formula, symmetry, case, functional, theoretical band gap [eV]
Zn(AlxGa1−x)2O4 (x = 0.625), "Fd-3m, no. 227", chemically disordered alloy, HSE, 5.37
GaxFe1−xP (x = 0.75), "F-43m, no. 216", chemically disordered alloy, HSE, 1.06